First-principles data

Ta2CS [#166], -3.6% biaxial strain in the (10-10) plane, other dimensions held by DFT-PBEsol -> DOS within ~0.2 eV of E_F 0.311 states/eV per atom, average band velocity magnitude at E_F 6.178 10⁵ m/s, E(ε) − E(0) 66.16 meV atom⁻¹, average in-plane stress (σ_xx + σ_yy)/2 (tensile > 0) -23.84 GPa